Calculated properties

| Crystal | System | Theory | Remark | Segregation energy from the same defect in bulk NiSi (negative if bound) [eV] |
|---|---|---|---|---|
| diffusion of the pair of substitutional S and a vacancy on Si sites along the (110) twin boundary in MnP-type NiSi | - | RPBE | not checked against measurements | -0.82 |
| diffusion of the Si self-interstitial along the coincidence interface of Pnma NiSi(010) with Ta-terminated WC-type TaN(0001) | matched at 5:19 surface cells, rotated by 7.4°, TaN strained by 3.5% and -3% | RPBE | the same calculation in r2SCAN missed its lab check; an idealized interface; may depend on the cell's width; the defect's lowest form includes an antisite, and might come apart | -2.40 |